Simulation summary

* Sc2AlN (space group C2/c, monoclinic), element: Al: r2SCAN calculated Eg (Al-filled) 0.00 eV